DFT results

r²SCAN gives an O atom (bonded to 1 In, 1 Ga and 1 Zn; 3.29 Å from the defect) at an O vacancy holding one H (charge -1; as H on metal; the missing O was bonded to 3 In; nearest metals In at 1.7 Å, In at 1.8 Å, In at 2.2 Å, Zn at 3.1 Å and In at 3.2 Å) in amorphous InGaZnO4 (remark: such values missed their lab check; a learned potential made the glass; it may ionize in a larger cell; metals trap two of the electrons, and in HSE06 such forms are almost never as stable as charge +1) a ¹⁷O quadrupolar coupling constant C_Q of 4.29 MHz and a η (EFG) of 0.29.
r²SCAN predicts that an O atom (bonded to 3 Ga; 3.94 Å from the defect) at an O vacancy holding two H (charge 0; as two H on metals; the missing O was bonded to 3 Ga; nearest metals Ga at 1.7 Å, Ga at 1.9 Å, Ga at 2.0 Å, Ga at 3.2 Å and Zn at 3.2 Å) in a-GaZnO (Ga:Zn = 5:1) (remark: such values missed their lab check; a learned potential made the glass; includes a lasting rearrangement of the glass) has a ¹⁷O quadrupolar coupling constant C_Q of 4.72 MHz and a η (EFG) of 0.71.